Simulation summary

Sr₃Ga₂As₄ [C2/c] by r²SCAN+rVV10 shifted to the HSE06 gap → theoretical blueshift of the absorption onset from the bandgap 0.54 eV, lowest photon energy with direct absorption coefficient α_dir ≥ 10 μm⁻¹ 2.36 eV, direct absorption coefficient at 589 nm 2.9 per μm, η_max of an ideal 0.5 μm thick solar cell (direct transitions only) 21.7 %
C₁₂H₁₄Cl₂N₄Pd₂ [P2₁/c] by r²SCAN+rVV10 shifted to the HSE06 gap → theoretical blueshift of the absorption onset from the bandgap 0.21 eV, lowest photon energy with direct absorption coefficient α_dir ≥ 10 μm⁻¹ 2.23 eV, direct absorption coefficient at 589 nm 0.00 per μm, η_max of an ideal 0.5 μm thick solar cell (direct transitions only) 15.9 %
Sr₂GaSbS₅ [Cmc2₁] by r²SCAN shifted to the HSE06 gap → theoretical blueshift of the absorption onset from the bandgap 0.38 eV, lowest photon energy with direct absorption coefficient α_dir ≥ 10 μm⁻¹ 3.19 eV, direct absorption coefficient at 589 nm 0.00 per μm, η_max of an ideal 0.5 μm thick solar cell (direct transitions only) 11.0 %
CsRhTeO₆ [P312] by r²SCAN shifted to the HSE06 gap → theoretical blueshift of the absorption onset from the bandgap 0.10 eV, lowest photon energy with direct absorption coefficient α_dir ≥ 10 μm⁻¹ 1.94 eV, direct absorption coefficient at 589 nm 10 per μm, η_max of an ideal 0.5 μm thick solar cell (direct transitions only) 23.5 %